DFT results

- ZnIn2 (I4/mcm): DFT-r2SCAN density 7.396 g/cm3, mean NN distance 2.890 angstrom, average distance from the Zn site to its 10 nearest neighbors 2.917 angstrom
- cubic niobium stannide: DFT-r2SCAN density 8.841 g/cm3, mean NN distance 2.731 angstrom, unit-cell parameter a 5.305 angstrom, average distance from the Nb site to its 14 nearest neighbors 3.083 angstrom; vs experiment: density = 8.92 g/cm³, a = 5.289 Å (Cr3Si type, 75 at.% Nb)
- orthorhombic Pb3HgSn2Te6 (Amm2): DFT-r2SCAN density 7.658 g/cm3, mean NN distance 3.178 angstrom, unit-cell parameter a 6.396 angstrom, lattice parameter b 6.395 angstrom, lattice parameter c 19.35 angstrom, average distance from the Hg site to its 6 nearest neighbors 3.213 angstrom
- monoclinic InGaB3N5 (Cm): DFT-r2SCAN density 5.688 g/cm3, mean NN distance 1.671 angstrom, unit-cell parameter a 14.73 angstrom, lattice parameter b 2.821 angstrom, lattice parameter c 4.209 angstrom, angle β between the conventional lattice vectors a and c 106.6 degrees
- In6PAs4Sb (P3m1): DFT-r2SCAN density 5.424 g/cm3, mean NN distance 2.644 angstrom, unit-cell parameter a 4.337 angstrom, lattice parameter c 21.45 angstrom, average distance from the In site to its 4 nearest neighbors 2.666 angstrom
- trigonal CTiV (P-3m1), 2/2 SL: DFT-PBEsol density 5.273 g/cm3, mean NN distance 2.038 angstrom, unit-cell parameter a 2.930 angstrom, lattice parameter c 9.387 angstrom, average bond length from V to its 3 closest atoms 2.009 angstrom, average bond length from Ti to its 3 closest atoms 2.095 angstrom
- chalcopyrite Ga0.5Al0.5P: DFT-r2SCAN density 3.226 g/cm3, mean NN distance 2.366 angstrom, unit-cell parameter a 5.466 angstrom, lattice parameter c 10.94 angstrom, average bond length from Ga to its 4 closest atoms 2.366 angstrom
- orthorhombic In5Sb3Se3 (Pmm2): DFT-HSE06 density 5.154 g/cm3, mean NN distance 2.661 angstrom, unit-cell parameter a 4.450 angstrom, lattice parameter b 13.30 angstrom, lattice parameter c 6.405 angstrom, average distance from the In site to its 4 nearest neighbors 2.743 angstrom